Computed values

[HSE06] tetragonal Au₅InGe (P4/mmm, No. 123), V_In⁰ center, 28-atom cell, μ_i = μ_i(pure element) (remark: doubtful: it includes the strain energy of another functional's geometry): formation energy = 1.21 eV
[r2SCAN+D3(BJ)-ATM] monoclinic ordered In₀.₇₅Ga₀.₂₅N (Cm, No. 8), V_N⁰ center (site 3 of 8), 32-atom cell, μ_i = μ_i(pure element): formation energy = 2.10 eV
[PET-OMat-S (machine-learned potential)] Pb2CdSeTe2 (C2/m), neutral Cd vacancy (next to 6 Te), 36-atom cell, from the pure elements: formation energy = 1.18 eV
[r²SCAN] monoclinic Ti₃PtSi₄ (Pm, No. 6), V_Pt⁰ center, 32-atom cell, μ_i = μ_i(pure element): formation energy = 1.63 eV
[PBEsol] orthorhombic WTi₂VO₈ (Cmmm, No. 65), W_Ti⁰ center, 24-atom cell, μ_i = μ_i(pure element) (remark: not the ground state; doubtful): formation energy = 3.58 eV
[PBEsol] monoclinic Rb₃KCu₂P₂ (Pm, No. 6), V_Rb⁰ center (site 3 of 3), 32-atom cell, μ_i = μ_i(pure element): formation energy = 0.81 eV
[r2SCAN+SOC] tetragonal Pd₆AgBi (P4/mmm, No. 123), Biᵢ⁰ center, 32-atom cell, μ_i = μ_i(pure element) (remark: doubtful: it includes the strain energy of another functional's geometry): formation energy = 3.42 eV
[LDA] orthorhombic Ca₅InGa₂ (Fmmm, No. 69), V_Ca⁰ center (14-fold site), 32-atom cell, μ_i = μ_i(pure element) (remark: doubtful: it includes the strain energy of another functional's geometry): formation energy = 1.67 eV
[HSE06] V6WGe (Pm-3), neutral V-on-Ge antisite, 32-atom cell, from the pure elements (remark: doubtful: it includes the strain energy of another functional's geometry): formation energy = 1.71 eV
[HSE06] tetragonal La₅AlSe₈ (I-4, No. 82), V_Se⁰ center (site 2 of 2), 28-atom cell, μ_i = μ_i(pure element) (remark: doubtful: it includes the strain energy of another functional's geometry): formation energy = 4.06 eV
[r²SCAN] triclinic TiNb₄TaC₆ (P1, No. 1), V_Nb⁰ center (site 4 of 4), 36-atom cell, μ_i = μ_i(pure element): formation energy = 4.88 eV
[LDA] rhombohedral Mg₄Pd₃ (R-3, No. 148), Pd_Mg⁰ center (next to 7 Mg and 7 Pd), 28-atom supercell, Mg-rich conditions (remark: doubtful: it includes the strain energy of another functional's geometry): formation energy = 2.01 eV
[AM05] triclinic In₃Al₃P₄Sb₂ (P1, No. 1), In_Sb⁰ center (next to 1 Al and 3 In), 24-atom cell, μ_i = μ_i(pure element) (remark: doubtful: it includes the strain energy of another functional's geometry): formation energy = 1.57 eV
[r²SCAN] orthorhombic Ta₅Ru₆Ni (Immm, No. 71), V_Ru⁰ center (next to 1 Ni, 5 Ru and 7 Ta), 24-atom cell, μ_i = μ_i(pure element): formation energy = 1.92 eV
[HSE06] tetragonal LaHfRh₂ (P4/mmm, No. 123), La_Hf⁰ center, 32-atom cell, μ_i = μ_i(pure element) (remark: doubtful: it includes the strain energy of another functional's geometry): formation energy = 1.23 eV
[r2SCAN+D3(BJ)-ATM+SOC] Hf6PtIn2 (P-62m), neutral In interstitial, 27-atom cell, from the pure elements (remark: doubtful: it includes the strain energy of another functional's geometry): formation energy = 3.37 eV
[PBEsol] tetragonal BeHgGeSe₄ (I-4, No. 82), V_Hg⁰ center, 35-atom cell, μ_i = μ_i(pure element) (remark: doubtful): formation energy = 2.39 eV
[LDA] tetragonal In₅AlSb₆ (P-4m2, No. 115), V_Sb⁰ center (site 3 of 3), 24-atom cell, μ_i = μ_i(pure element) (remark: doubtful: it includes the strain energy of another functional's geometry): formation energy = 2.67 eV
[r²SCAN] monoclinic La₄BiAs₂ (P2₁/m, No. 11), Asᵢ⁰ center, 28-atom cell, μ_i = μ_i(pure element): formation energy = -0.93 eV
[r²SCAN] orthorhombic Nb₇Mo₅ (Cmmm, No. 65), V_Mo⁰ center (next to 8 Nb), 24-atom supercell, Mo-rich conditions: formation energy = 3.11 eV
[r²SCAN] CuGa5Te8 (C2), neutral Ga vacancy (site 1 of 4), 42-atom cell, from the pure elements (remark: doubtful): formation energy = 2.33 eV
[HSE06] BaLaNO (Pmc21), neutral La vacancy, 32-atom cell, from the pure elements (remark: doubtful: it includes the strain energy of another functional's geometry): formation energy = 7.66 eV
[r2SCAN+rVV10] trigonal Ba₃NbCr₂O₉ (P-3m1, No. 164), V_Ba⁰ center (site 2 of 2), 30-atom cell, μ_i = μ_i(pure element) (remark: doubtful: the cell isn't fully relaxed): formation energy = 8.48 eV
[r2SCAN+D4] Cd3HgSe4 (Pmc21), neutral Hg interstitial, 32-atom cell, from the pure elements: formation energy = 1.45 eV
[r²SCAN] monoclinic Sc₄CoSb (C2/c, No. 15), Sc_Sb⁰ center, 24-atom cell, μ_i = μ_i(pure element): formation energy = 3.42 eV
[PBEsol] monoclinic Mg₂Cd₂HgTe₅ (C2, No. 5), Hg_Cd⁰ center, 30-atom cell, μ_i = μ_i(pure element): formation energy = 0.51 eV
[SevenNet-l3i5 (machine-learned potential)] monoclinic Au₄In₂Sb (P2₁/m, No. 11), V_Au⁰ center (10-fold site), 28-atom cell, μ_i = μ_i(pure element): formation energy = 0.44 eV
[r2SCAN+rVV10] K2Li2PbO4 (C2/m), neutral F interstitial, 27-atom cell, from the pure elements: formation energy = -0.77 eV
[optPBE-vdW] trigonal Sc₃Zn₂Ga (P-3m1, No. 164), V_Zn⁰ center, 36-atom cell, μ_i = μ_i(pure element) (remark: doubtful: it includes the strain energy of another functional's geometry): formation energy = 1.48 eV
[MACE-MPA-0 (machine-learned potential)] tetragonal VPd₁₄Ga (P4/mmm, No. 123), v_Pd⁰ center (site 2 of 5), 32-atom cell, μ_i = μ_i(pure element): formation energy = 1.11 eV
[PET-OMat-S+D3(BJ) (machine-learned potential)] HgTeSe2 (C2/m), neutral Te vacancy, 36-atom cell, from the pure elements: formation energy = 0.84 eV
[PBEsol] Sn3Ge3Si4 (Cm), neutral Ge vacancy (next to 1 Ge, 1 Si and 2 Sn), 30-atom cell, from the pure elements: formation energy = 1.84 eV